Simulation summary

Si2CN4 in Aea2, substitutional tungsten on the carbon site (WC) by DFT (r2SCAN) → distance from the W atom to its nearest neighbour, N (charge +2) 1.74 Å, displacement of the W atom from the lattice site (charge +2) 1.20 Å, distance from the W atom to its nearest neighbour, N (charge +1) 1.74 Å, displacement of the W atom from the lattice site (charge +1) 1.23 Å, distance from the W atom to its nearest neighbour, N (charge 0) 1.80 Å, displacement of the W atom from the lattice site (charge 0) 1.25 Å